Calculated properties

compound  system  method  remark  (0/−) charge transition level below the CBM [eV]  (−/2−) charge transition level below the CBM [eV]  (0/−) charge transition level above the VBM [eV]  (−/2−) charge transition level above the VBM [eV]
O interstitial in amorphous InGaZnO4  site of a peroxide dumbbell at defect charge 0, one O lying 1.94 Å from Ga and 2.21 Å from In, its partner 2.10 Å from In and 2.17 Å from Zn  r2SCAN  a learned potential made the glass; not checked against measurements, and a related check on crystals missed; a single hole may be bound too weakly; one site in one model  1.25  0.88  0.00  0.38